According to ωB97X-D3(BJ), the gas-phase ligand exchange Pt(CH3)2(cod) + Si2H6 → PtH(CH3)(cod) + CH3SiH2SiH3 (cod: 1,5-cyclooctadiene) has a relative entropy ΔS of the singlet TS in step 2 of 2 at 298 K and 1 bar (separated reactants as zero) of -170.7 J/(mol K) and a ΔE$_{ZPE}$ (separated reactants → transition state of singlet step 2 of 2) of 8.1 kJ/mol.
According to r2SCAN, an In atom (bonded to 6 O; to 5 O without the defect; 3.08 Å from the defect) at an O vacancy (charge +2; the missing O was bonded to 1 In and 2 Ga; nearest metals Ga at 2.3 Å, In at 2.5 Å, Ga at 2.6 Å, In at 3.1 Å and In at 3.6 Å) in amorphous oxide with a metal composition of In:Ga:Zn = 2:1:1 (remark: such values missed their lab check, which had only other elements; a learned potential made the glass) has a nuclear quadrupole interaction constant C_Q(¹¹⁵In) of 246 MHz and a quadrupole asymmetry parameter η of 0.57.